{"compound": "iodine trioxide", "space_group": "P-1", "method": "optB88-vdW", "crystallographic density D_x [g/cm3]": 5.20, "energy relative to competing phases [meV per atom]": 141}
{"compound": "Cu13Ge2", "space_group": "P-1", "method": "GGA-PBEsol", "crystallographic density D_x [g/cm3]": 9.10, "energy relative to competing phases [meV per atom]": 14, "DOS(E_F) [per eV per atom]": 0.28}
{"compound": "HfV2O7", "space_group": "Pa-3", "method": "r2SCAN+U", "crystallographic density D_x [g/cm3]": 3.73, "energy relative to competing phases [meV per atom]": -39}
{"compound": "Y3N2", "space_group": "Fddd", "method": "r2SCAN+D4", "crystallographic density D_x [g/cm3]": 5.40, "energy relative to competing phases [meV per atom]": 57, "DOS(E_F) [per eV per atom]": 0.40}
{"compound": "Ag2Te4O11", "space_group": "P-1", "method": "r²SCAN", "crystallographic density D_x [g/cm3]": 6.66, "energy relative to competing phases [meV per atom]": 0, "cohesive energy of the solid [eV per atom]": 3.59}
{"compound": "HgCuPbAgTe4", "space_group": "I-4", "method": "r2SCAN+rVV10", "crystallographic density D_x [g/cm3]": 7.01, "energy relative to competing phases [meV per atom]": 87, "cohesive energy of the solid [eV per atom]": 2.75, "DOS(E_F) [per eV per atom]": 0.20}
{"compound": "Cs3Ca2I2Cl5", "space_group": "I4/mmm", "method": "r²SCAN", "crystallographic density D_x [g/cm3]": 3.40, "energy relative to competing phases [meV per atom]": 0, "cohesive energy of the solid [eV per atom]": 3.66}
{"compound": "Ru4ZnP2", "space_group": "P4/mmm", "method": "r²SCAN", "crystallographic density D_x [g/cm3]": 9.57, "energy relative to competing phases [meV per atom]": 214, "cohesive energy of the solid [eV per atom]": 5.02, "DOS(E_F) [per eV per atom]": 0.84}
{"compound": "NbGa20Sc11O48", "space_group": "F222", "method": "r²SCAN", "crystallographic density D_x [g/cm3]": 5.35, "energy relative to competing phases [meV per atom]": 68, "cohesive energy of the solid [eV per atom]": 5.70}
{"compound": "Mn6AgAs7O24", "space_group": "P21/m", "method": "r2SCAN+U", "crystallographic density D_x [g/cm3]": 4.54, "energy relative to competing phases [meV per atom]": 10}
{"compound": "Ir3Se8", "space_group": "R-3", "method": "r²SCAN", "crystallographic density D_x [g/cm3]": 9.21, "energy relative to competing phases [meV per atom]": -14, "cohesive energy of the solid [eV per atom]": 4.14, "DOS(E_F) [per eV per atom]": 0.38}
{"compound": "Mg4BaGe3", "space_group": "P4/mmm", "method": "r²SCAN", "crystallographic density D_x [g/cm3]": 4.02, "energy relative to competing phases [meV per atom]": -6, "cohesive energy of the solid [eV per atom]": 3.05, "DOS(E_F) [per eV per atom]": 0.07}
{"compound": "AgSb2Te4", "space_group": "R-3m", "method": "r2SCAN+rVV10", "crystallographic density D_x [g/cm3]": 6.84, "energy relative to competing phases [meV per atom]": -1, "cohesive energy of the solid [eV per atom]": 2.80, "DOS(E_F) [per eV per atom]": 0.41}
{"compound": "Sn2Ba3", "space_group": "P43212", "method": "r²SCAN", "crystallographic density D_x [g/cm3]": 5.36, "energy relative to competing phases [meV per atom]": -3, "cohesive energy of the solid [eV per atom]": 3.33}
{"compound": "KCo2Si2", "space_group": "I4/mmm", "method": "r²SCAN", "crystallographic density D_x [g/cm3]": 3.84, "energy relative to competing phases [meV per atom]": 315, "cohesive energy of the solid [eV per atom]": 4.00, "DOS(E_F) [per eV per atom]": 0.48}
{"compound": "Cu2CdSiSe2S2", "space_group": "C2", "method": "r²SCAN", "crystallographic density D_x [g/cm3]": 4.93, "energy relative to competing phases [meV per atom]": 12, "cohesive energy of the solid [eV per atom]": 3.61}
{"compound": "K2GeTe4", "space_group": "P21/c", "method": "r2SCAN+rVV10", "crystallographic density D_x [g/cm3]": 4.28, "energy relative to competing phases [meV per atom]": 5, "cohesive energy of the solid [eV per atom]": 2.93, "measured": "K2GeTe4 (monoclinic): density = 4.19 g/cm³ (X-ray density from lattice parameters)"}
{"compound": "WCaSr2O6", "space_group": "P21/c", "method": "r²SCAN", "crystallographic density D_x [g/cm3]": 5.93, "energy relative to competing phases [meV per atom]": -40, "cohesive energy of the solid [eV per atom]": 6.13}
{"compound": "ZrK2Te3", "space_group": "P21/c", "method": "r2SCAN+rVV10", "crystallographic density D_x [g/cm3]": 4.28, "energy relative to competing phases [meV per atom]": 10, "cohesive energy of the solid [eV per atom]": 3.75}
{"compound": "VNiO4", "space_group": "Cmcm", "method": "r2SCAN+U", "crystallographic density D_x [g/cm3]": 4.31}
{"compound": "ZnBa2P2", "space_group": "Ibam", "method": "r2SCAN+rVV10", "crystallographic density D_x [g/cm3]": 4.73, "energy relative to competing phases [meV per atom]": -46, "cohesive energy of the solid [eV per atom]": 3.76}
{"compound": "CuY2Ge3", "space_group": "Fmmm", "method": "GGA-PBEsol", "crystallographic density D_x [g/cm3]": 6.59, "energy relative to competing phases [meV per atom]": 27, "DOS(E_F) [per eV per atom]": 0.28}
{"compound": "spinel CdLu2S4", "method": "r²SCAN", "crystallographic density D_x [g/cm3]": 5.80, "energy relative to competing phases [meV per atom]": -23, "cohesive energy of the solid [eV per atom]": 4.99, "measured": "density = 5.85 g/cm³ (spinel)"}
{"compound": "BaAs2Se4", "space_group": "P21/c", "method": "r2SCAN+rVV10", "crystallographic density D_x [g/cm3]": 5.19, "energy relative to competing phases [meV per atom]": 14, "cohesive energy of the solid [eV per atom]": 3.56}